Simulation summary

AgSn4Sb5 (I4/mmm), neutral Ag-on-Sn antisite (site 1 of 2), 50-atom cell by HSE06 -> density of states within about 0.4 eV of the Fermi level 0.420 states/eV per atom
Hf2Pt3 (I4/mmm), (001) surface, 14.6 Å film by r2SCAN -> mean distance to the nearest neighbour 2.764 Å, distance between the film's outermost nuclei 13.07 Å, shortest distance between two atoms 2.731 Å
Pt2B (P63/mmc), Mg substituting for Pt, 1 in 16 by MS0 -> density of states within about 0.4 eV of the Fermi level 0.416 states/eV per atom
Ag2ZnF5 (Cmcm), (010) surface, 10.8 Å film by SOGGA (remark: doubtful: it includes the strain energy of another functional's geometry) -> surface energy 0.15 J/m²
InAlPAs (I2_12_12_1, No. 24) by HSE06 -> calculated widest gap near the Fermi level 2.027 eV, calculated gap between filled and empty levels 2.027 eV
MnTiO3 (manganese(II) titanate) (Pnma, No. 62), (100) slab, 10.6 Å thick layer by r2SCAN (remark: not the ground state) -> surface energy 1.12 J/m²
In2AlSb3 (Pmmn, No. 59), neutral fluorine at an interstitial site, 24-atom simulation cell, with respect to the elemental phases by PBEsol -> formation energy -3.11 eV
NbW3S5Te3 (P3m1, No. 156), substitutional chlorine on the tellurium site (site 1 of 3), 1 out of 12 by r2SCAN+rVV10 -> lattice constant a 3.321 Å, lattice constant c 25.97 Å, mean distance from the doped site to its 3 nearest neighbours 2.467 Å, change in volume per atom -1.418 %
Nb3Ru (Pm-3n, No. 223), substitutional tantalum on the niobium site, 1 out of 24 by r2SCAN+SOC -> density of states within about 0.4 eV of the Fermi level 0.694 states/eV per atom
CoFePtNi (P2/m, No. 10) by HSE06 -> calculated band gap 0.00 eV
6H-silicon carbide (P6_3mc, No. 186), substitutional gold on the silicon site (site 3 of 3), 1 out of 24 by PBEsol (remark: doubtful: the moment doesn't fit the electron count, so bands are partly filled on this k-mesh) -> net spin moment of the cell 0.846 μB, largest spin moment on one atom 0.136 μB
Cu2SnP2 (P-3m1, No. 164), (10-11) slab, 11.8 Å thick layer by HSE06 -> calculated band gap 0.00 eV